Simulation summary

At the r2SCAN level, TaGdSi (space group P4/nmm) shows a maximum local magnetic moment of 7.27 μB, a magnetization of 1.42 T, a magnitude of the spin polarisation P at the Fermi energy of 36 % and a FM stabilisation energy against the most favourable competing order of 19 meV per magnetic atom.
According to r2SCAN, Pt$_3$Co$_2$ (space group I4/mmm) has a maximum local magnetic moment of 2.24 μB, a magnetization of 0.89 T, a magnitude of the spin polarisation P at the Fermi energy of 53 % and a FM stabilisation energy against the most favourable competing order of 16 meV per magnetic atom.
At the r2SCAN+U level, Ti$_3$MnSr$_4$O$_{12}$ (space group R$\bar{3}$m) shows a maximum local magnetic moment of 2.56 μB, a magnetization of 0.00 T and a FM stabilisation energy against the most favourable competing order of -9 meV per magnetic atom.
According to r2SCAN, SnNiO$_3$ (space group R$\bar{3}$) has a maximum local magnetic moment of 1.66 μB, a magnetization of 0.00 T and a FM stabilisation energy against the most favourable competing order of -4 meV per magnetic atom.
According to r2SCAN, Sc6NpO12 (space group R-3) (remark: the magnetic order is undecided) has a maximum local magnetic moment of 1.01 μB, a magnetization of 0.05 T and a FM stabilisation energy against the most favourable competing order of 0.0 meV per magnetic atom.
At the r2SCAN level, NiLa$_3$Si$_3$ (space group Imm2) (remark: the magnetic order is undecided) shows a maximum local magnetic moment of 0.09 μB, a magnetization of 0.04 T and a magnitude of the spin polarisation P at the Fermi energy of 21 %.
According to r2SCAN+U, CrTiO$_4$H (space group Pmc2$_1$) has a maximum local magnetic moment of 2.39 μB, a magnetization of 0.00 T and a FM stabilisation energy against the most favourable competing order of -6 meV per magnetic atom.
At the r2SCAN level, FeAlSi (space group I4mm) (remark: the magnetic order is undecided) shows a maximum local magnetic moment of 1.31 μB, a magnetization of 0.00 T, a magnitude of the spin polarisation P at the Fermi energy of 0.00 % and a FM stabilisation energy against the most favourable competing order of -4 meV per magnetic atom.
According to r2SCAN, Sn$_3$Ni$_8$Mn$_5$ (space group R$\bar{3}$m) has a maximum local magnetic moment of 3.82 μB, a magnetization of 1.25 T, a magnitude of the spin polarisation P at the Fermi energy of 34 % and a FM stabilisation energy against the most favourable competing order of 10 meV per magnetic atom.
At the r2SCAN level, Zn$_{10}$Fe$_3$ (space group Fmm2) shows a maximum local magnetic moment of 2.83 μB, a magnetization of 0.47 T, a magnitude of the spin polarisation P at the Fermi energy of 49 % and a FM stabilisation energy against the most favourable competing order of 7 meV per magnetic atom.
According to r2SCAN+U, LiMn$_2$O$_9$P$_2$ (space group Pnma) has a maximum local magnetic moment of 3.41 μB, a magnetization of 0.00 T and a FM stabilisation energy against the most favourable competing order of -2 meV per magnetic atom.
At the r2SCAN level, In$_3$RuY$_4$ (space group P4/mmm) (remark: the magnetic order is undecided) shows a maximum local magnetic moment of 0.13 μB, a magnetization of 0.02 T, a magnitude of the spin polarisation P at the Fermi energy of 6 % and a FM stabilisation energy against the most favourable competing order of 4 meV per magnetic atom.